First-principles data

Calculations on a 2D slab of Sn2HfSe6 [#162] (2 ML) with rev-vdW-DF2 yield a conduction band minimum below the vacuum level of 5.94 eV.